[PBE+D3] Se₅S₄ (#1) (remark: doubtful: it includes the strain energy of another functional's geometry): enthalpy of mixing ΔH_mix with respect to pure P3221 selenium and P3221 sulfur = 44.33 meV per atom
[PBE+D3(BJ)] SeS₂ (#5) (remark: doubtful: the cell and its end members may not have kept one structure): enthalpy of mixing ΔH_mix with respect to pure P3221 selenium and P3221 sulfur = 23.19 meV per atom
[LDA] Se₂S (#1) (remark: doubtful: the cell and its end members may not have kept one structure): enthalpy of mixing ΔH_mix with respect to pure P3221 selenium and P3221 sulfur = 25.92 meV per atom